First-principles data

Mg4 O7 Zn3 [I4/mmm], H interstitial by r²SCAN, against HSE06's band edges → donor ionization energy 0.12 eV, acceptor ionisation energy (EA − EV) 3.73 eV, energy separation between the deepest defect level and the nearest band edge 0.12 eV, formation energy of H_i⁺ at the VBM relative to H₂ gas -0.18 eV
Br2 Sn2 Te1 [R3̄m], H interstitial by r²SCAN+rVV10, against HSE06's band edges → donor ionization energy 1.12 eV, acceptor ionisation energy (EA − EV) 0.45 eV, energy separation between the deepest defect level and the nearest band edge 0.45 eV, formation energy of H_i⁺ at the VBM 1.08 eV
Cs2 Pd1 S8 Se4 Si5 [I4/mcm], P atom occupying a S lattice site by r²SCAN, against HSE06's band edges → donor ionization energy 2.88 eV, acceptor ionisation energy (EA − EV) 1.30 eV, energy separation between the deepest defect level and the nearest band edge 1.30 eV, classical capture barrier 1.40 eV
Al3 Ga1 O6 [Pna2₁], Cl interstitial by r²SCAN, against HSE06's band edges → donor ionization energy 2.87 eV, acceptor ionisation energy (EA − EV) 3.03 eV, energy separation between the deepest defect level and the nearest band edge 2.87 eV
CaZnS2 [P63mc], Sb on S's site by r²SCAN, against HSE06's band edges → donor ionization energy 1.93 eV, Sb acceptor level above the valence band maximum 1.45 eV
In2 Te5 Zn2 [C2], H interstitial by r²SCAN+rVV10, against HSE06's band edges → donor ionization energy 0.77 eV, acceptor ionisation energy (EA − EV) 0.96 eV, energy separation between the deepest defect level and the nearest band edge 0.77 eV, formation energy of H_i⁺ at the VBM 0.81 eV
cubic double perovskite Sr₂AlSbO₆, O vacancy by r²SCAN, against HSE06's band edges → donor ionization energy 1.80 eV, energy separation between the deepest defect level and the nearest band edge 1.92 eV
Al1 Ga1 Sb2 [R3m], H interstitial by r²SCAN, against HSE06's band edges → donor ionization energy 0.49 eV, acceptor ionisation energy (EA − EV) 0.50 eV, energy separation between the deepest defect level and the nearest band edge 0.49 eV, formation energy of H_i⁺ at the VBM 1.43 eV